First-principles data

Mn2GaSi (No. 123), on the lattice of Mn2AlSi / HSE06 (remark: doubtful: the cells may be in different spin or electronic states, so their differences needn't come from the stated change) / net spin moment: 1.49 μB/atom
Na2La4Ta2S11O (No. 1) / MACE-MPA-0+D3(BJ) (machine-learned potential) / isotropic aggregate V_S: 2.279 km/s / Debye temperature Θ_D from the average sound velocity: 271.5 K
GaBP2 (No. 156) / r2SCAN / formation enthalpy: -0.23 eV atom⁻¹
HfZr2Ru3Fe3Si3 (No. 44) / r2SCAN (remark: doubtful) / electron effective mass m*: 0.75 m0